Within r²SCAN, Co<sub>2</sub>Cu<sub>3</sub>Al<sub>3</sub> (space group Pmmm) (remark: doubtful; without LO-TO splitting) is found to have a top zone-centre optical mode of 336 cm⁻¹. Within LDA, Ba<sub>3</sub>SrFe<sub>2</sub>Se<sub>9</sub> (space group P3m1) (remark: not the ground state) is found to have a total magnetic moment per atom of 0.00 μB per atom.